First-principles data

r²SCAN predicts that Mg2Zr6Co5Ru3 (Pm) has an average distance d_avg from Ru to the 8 nearest atoms of 2.772 Å and an average distance d_avg from Co to the 8 nearest atoms of 2.748 Å.